Calculations on orthorhombic Zn3Au2O6 (Cccm, #66) with r²SCAN yield a density of 7.63 g/cm³, an energy above competing phases of 99 meV/atom and a cohesive energy of 3.46 eV/atom.
Calculations on tetragonal YCuO2 (I4_1/amd, #141) with r2SCAN+U yield a density of 5.23 g/cm³.
Calculations on monoclinic Ba2Ag2Te3 (C2/m, #12) with r²SCAN yield a density of 5.94 g/cm³ and a cohesive energy of 3.62 eV/atom.
Calculations on cubic LiY6Mg22 (Fm-3m, #225) with r²SCAN yield a density of 2.51 g/cm³, an energy above competing phases of 2 meV/atom, a cohesive energy of 2.29 eV/atom and a states at Fermi level of 0.58 per eV per atom.
With r²SCAN, we obtain for orthorhombic ScFeP (Pnma, #62) a density of 5.05 g/cm³, an energy above competing phases of 62 meV/atom, a cohesive energy of 5.09 eV/atom and a states at Fermi level of 0.19 per eV per atom.
With r²SCAN, we obtain for cubic Y6Ni16SnGe6 (Fm-3m, #225) a density of 7.87 g/cm³, an energy above competing phases of 33 meV/atom, a cohesive energy of 4.87 eV/atom and a states at Fermi level of 0.70 per eV per atom.
With r2SCAN+U, we obtain for tetragonal CaMnF4 (P4/mmm, #123) a density of 3.80 g/cm³ and an energy above competing phases of 27 meV/atom.
With r²SCAN, we obtain for triclinic Lu4Hf3O12 (P-1, #2) a density of 9.94 g/cm³, an energy above competing phases of -15 meV/atom and a cohesive energy of 7.56 eV/atom.
With r²SCAN, we obtain for rhombohedral Sc3TiC2 (R-3m, #166) a density of 3.47 g/cm³, an energy above competing phases of 48 meV/atom, a cohesive energy of 5.92 eV/atom and a states at Fermi level of 0.38 per eV per atom.
Calculations on tetragonal Hf4Ge5Se5 (I4mm, #107) with r2SCAN+rVV10 yield a density of 8.84 g/cm³, a cohesive energy of 5.23 eV/atom and a states at Fermi level of 0.136 per eV per atom.
With r²SCAN, we obtain for triclinic In17RuWMo2O36 (P1, #1) a density of 7.17 g/cm³ and a cohesive energy of 4.79 eV/atom.
Calculations on orthorhombic HgAl4 (Pmmn, #59) with r²SCAN yield a density of 5.73 g/cm³, an energy above competing phases of 48 meV/atom, a cohesive energy of 2.92 eV/atom and a states at Fermi level of 0.37 per eV per atom.
Calculations on ScMg7 (Fm-3m) (no spin) with r²SCAN yield a density of 1.93 g/cm³ and a states at Fermi level of 0.782 per eV per atom.
With r2SCAN+rVV10, we obtain for orthorhombic Cu2CdSiSe2S2 (Pmn2_1, #31) a density of 4.97 g/cm³, an energy above competing phases of 17 meV/atom and a cohesive energy of 3.79 eV/atom.
With r²SCAN, we obtain for tetragonal La2ZnO4 (I4/mmm, #139) a density of 6.60 g/cm³, an energy above competing phases of 69 meV/atom and a cohesive energy of 5.99 eV/atom.
Calculations on triclinic Zn4VS5 (P1, #1) with r²SCAN yield a density of 3.93 g/cm³, an energy above competing phases of 130 meV/atom and a cohesive energy of 3.45 eV/atom.